Computed values

[DFT-r2SCAN] BP (boron phosphide) (#216), P-site Ge in the core of the 30° P-core Shockley partial, Burgers vector 1/6⟨112⟩, line along ⟨110⟩, glide plane (111), core structure: glide set, with its core atoms paired along the line, one defect per 12.8 Å of line: distance from Ge to its nearest atom (in the bulk, charge -1) = 2.04 Å, Löwdin charge of Ge (in the bulk, charge -1) = 0.44 e
[DFT-r2SCAN] InP (F-43m), Ge on P's site at the In core of the 90° Shockley partial, Burgers vector 1/6⟨112⟩, line along ⟨110⟩, glide plane (111), core structure: glide set, with the double-period reconstruction, one defect per 16.7 Å of line: distance from Ge to its nearest atom (at the core, charge +1) = 2.60 Å, Löwdin charge of Ge (at the core, charge +1) = -0.30 e, distance of its best site from the core's centre (charge +1) = 0.3 Å, excess Voronoi volume of its best site in the clean core (charge +1) = 0.9 %
[DFT-r2SCAN] Si (silicon) (#227), Ge on an interstitial site at the Shockley partial with a 90° angle between Burgers vector and dislocation line, Burgers vector 1/6⟨112⟩, line along ⟨110⟩, glide plane (111), core structure: glide set, with the double-period reconstruction, one defect per 15.4 Å of line: distance from Ge to its nearest atom (in the bulk, charge +2) = 2.49 Å, Löwdin charge of Ge (in the bulk, charge +2) = 0.24 e